Simulation summary

According to CCSD(T)//PBE0-D3(BJ), the gas-phase reaction InMe2(O2CH) → InMe2 + O2CH (remark: not checked against measurements; a large T1 diagnostic; the program warned about an electronic state) has a bond dissociation enthalpy at 298 K of 462.0 kJ/mol.